Simulation summary

Task: estimate the HSE06 hybrid DFT result for a neutral vanadium antisite on the Ag site in SrAgVTe3 in P2_1/m (pure-element reservoirs, 24-atom supercell) (remark: doubtful: it includes the strain energy of another functional's geometry).
Answer: ΔE_f -1.22 eV

Q: What does SevenNet-0 (machine-learned potential) give for the neutral Si self-interstitial in CuRhSiS4 in Imma (pure-element reservoirs, 56-atom supercell)?
A: The ΔE_f is 0.55 eV.

Q: What does r²SCAN+D3(BJ) give for a neutral Pd antisite on the Ti site (next to 6 Al, 4 Pd and 4 Ti) in Ti3Pd2Al2 in R-3m (pure-element reservoirs, 28-atom supercell) (remark: doubtful: it includes the strain energy of another functional's geometry)?
A: The ΔE_f is -0.99 eV.

Task: estimate the DFT (PBEsol) result for a neutral Sn vacancy defect (site 3 of 5) in ScZr4Ni5Sn5 in R3m (pure-element reservoirs, 45-atom supercell).
Answer: ΔE_f 4.87 eV

Task: estimate the r²SCAN+D4 result for a neutral La vacancy (14-fold site) in La5Ag2In in I4/mcm (32-atom cell, from the pure elements).
Answer: ΔE_f 1.33 eV

Q: What does SCAN give for a neutral Al antisite on the Ga site (site 2 of 2) in InGa4AlN6 in R3 (pure-element reservoirs, 24-atom supercell) (remark: doubtful: it includes the strain energy of another functional's geometry)?
A: The ΔE_f is -2.15 eV.

Q: What does vdW-DF2 give for a neutral S vacancy (next to 3 Al and 1 Zn) in ZnAl5S8 in I-4m2 (28-atom cell, from the pure elements) (remark: doubtful: it includes the strain energy of another functional's geometry)?
A: The ΔE_f is 2.33 eV.

Q: What does TM give for a neutral Mg vacancy defect (site 3 of 4) in Mg7CuO8 in P4/mmm (pure-element reservoirs, 32-atom supercell) (remark: doubtful: it includes the strain energy of another functional's geometry)?
A: The ΔE_f is 7.02 eV.

Q: What does HSE06 hybrid DFT give for a neutral P-on-As antisite (next to 3 Ga and 1 In) in InGa2PAs2 in Cm (36-atom cell, from the pure elements) (remark: doubtful: it includes the strain energy of another functional's geometry)?
A: The ΔE_f is -0.02 eV.

Q: What does SCAN give for a neutral Pt vacancy defect (site 1 of 3) in Pt5Pd3 in R-3m (Pd-rich environment, 32 atoms per supercell) (remark: doubtful: it includes the strain energy of another functional's geometry)?
A: The ΔE_f is 1.27 eV.

Q: What does DFT (PBEsol) give for a neutral Ir antisite on the Mg site in MgFeIr2 in Fm-3m (pure-element reservoirs, 32-atom supercell)?
A: The ΔE_f is 1.55 eV.

Task: estimate the optB88-vdW result for a neutral Si vacancy defect in YAuSi in P6_3mc (pure-element reservoirs, 24-atom supercell) (remark: doubtful: it includes the strain energy of another functional's geometry).
Answer: ΔE_f 1.75 eV

Task: estimate the rev-vdW-DF2 result for a neutral vanadium vacancy defect (site 3 of 3) in V3Cr3Mn2 in Pmmm (pure-element reservoirs, 32-atom supercell) (remark: doubtful: it includes the strain energy of another functional's geometry).
Answer: ΔE_f 3.83 eV

Q: What does r²SCAN+D3(BJ) give for a neutral Si vacancy defect (site 1 of 3) in Ta2TiSi3C6 in P3m1 (pure-element reservoirs, 36-atom supercell)?
A: The ΔE_f is 6.04 eV.

Task: estimate the SevenNet-l3i5 (machine-learned potential) result for a neutral O vacancy defect in Sr2TiOsO6 in Fm-3m (pure-element reservoirs, 40-atom supercell).
Answer: ΔE_f 4.11 eV

Task: estimate the DFT-LDA result for a neutral Mg vacancy defect (next to 4 Te) in ordered Mg0.5Zn0.5S0.25Te0.75 in Pm (pure-element reservoirs, 32-atom supercell) (remark: doubtful: it includes the strain energy of another functional's geometry).
Answer: ΔE_f 3.48 eV

Task: estimate the HSE06 hybrid DFT result for a neutral Cu antisite on the Al site (next to 4 Al and 8 Cu) in Cu7GaAl4 in P-1 (pure-element reservoirs, 24-atom supercell) (remark: doubtful: it includes the strain energy of another functional's geometry).
Answer: ΔE_f -0.04 eV

Q: What does PBEsol+D3(BJ) give for a neutral Al antisite on the P site (site 3 of 4) in ordered Ga1.5Al0.5NP in P1 (pure-element reservoirs, 32-atom supercell) (remark: doubtful: it includes the strain energy of another functional's geometry)?
A: The ΔE_f is 1.97 eV.

Task: estimate the r2SCAN meta-GGA result for the neutral H interstitial in BaMn2As2O in P4/mmm (pure-element reservoirs, 24-atom supercell) (remark: doubtful: it includes the strain energy of another functional's geometry).
Answer: ΔE_f 1.13 eV

Q: What does MACE-MPA-0 (machine-learned potential) give for a neutral Re antisite on the Nb site (site 2 of 2) in Nb2MoReSe8 in Pmm2 (pure-element reservoirs, 24-atom supercell) (remark: doubtful: it includes the strain energy of another functional's geometry)?
A: The ΔE_f is 1.61 eV.

Task: estimate the r2SCAN meta-GGA result for a neutral W vacancy (next to 6 S) in WSTe in P-6m2 (24-atom cell, from the pure elements) (remark: doubtful: it includes the strain energy of another functional's geometry).
Answer: ΔE_f 5.53 eV

Task: estimate the vdW-DF2 result for a neutral Co antisite on the Pt site in Fe3Co4Pt in I4/mmm (pure-element reservoirs, 32-atom supercell) (remark: doubtful: it includes the strain energy of another functional's geometry).
Answer: ΔE_f -0.19 eV

Q: What does DFT (PBEsol) give for the neutral Ga self-interstitial in La2Au4Ga3Sb in P-4m2 (pure-element reservoirs, 30-atom supercell)?
A: The ΔE_f is 1.41 eV.

Task: estimate the PET-MAD-S 1.6 (machine-learned potential) result for a neutral W vacancy defect (14-fold site) in V4W3 in I4/mmm (V-rich environment, 35 atoms per supercell).
Answer: ΔE_f 3.49 eV

Task: estimate the DFT (PBEsol) result for a neutral Li interstitial in cotunnite-type MnF2 in Pnma (24-atom cell, Mn-rich) (remark: not the ground state).
Answer: ΔE_f 0.72 eV

Q: What does PET-OMat-S (machine-learned potential) give for a neutral Al vacancy (14-fold site) in CoNi2Cu3Al6 in Cmmm (24-atom cell, from the pure elements)?
A: The ΔE_f is 1.88 eV.

Q: What does MACE-MPA-0+D3(BJ) (machine-learned potential) give for a neutral Hf antisite on the Zr site (next to 6 Se) in ordered Hf0.5Zr0.5Se1.5Te0.5 in C2/m (pure-element reservoirs, 36-atom supercell)?
A: The ΔE_f is -0.07 eV.

Task: estimate the HSE06+D3(BJ) result for a neutral Hf vacancy (site 4 of 4) in Hf4SSeTe6 in Pm (24-atom cell, from the pure elements) (remark: doubtful: it includes the strain energy of another functional's geometry).
Answer: ΔE_f 4.17 eV

Task: estimate the r²SCAN+rVV10 result for a neutral Ir vacancy defect (site 1 of 2) in CrIr2Rh in I-4m2 (pure-element reservoirs, 32-atom supercell) (remark: doubtful: it includes the strain energy of another functional's geometry).
Answer: ΔE_f 2.48 eV

Task: estimate the DFT (PBEsol) result for a neutral Te vacancy defect (next to 4 Sc) in CsSc3Cu2Te6 in C2/m (pure-element reservoirs, 36-atom supercell) (remark: doubtful).
Answer: ΔE_f 3.19 eV

Q: What does MS-B86bl give for a neutral Hf vacancy defect (next to 4 S and 2 Se) in ordered Hf0.75Ti0.25S0.5Se1.5 in C2/m (pure-element reservoirs, 36-atom supercell) (remark: doubtful: it includes the strain energy of another functional's geometry)?
A: The ΔE_f is 7.67 eV.

Task: estimate the r²SCAN+SOC result for a neutral Pt vacancy defect in Pt3Pd3GeSi2 in P3 (pure-element reservoirs, 27-atom supercell) (remark: doubtful: it includes the strain energy of another functional's geometry).
Answer: ΔE_f 1.33 eV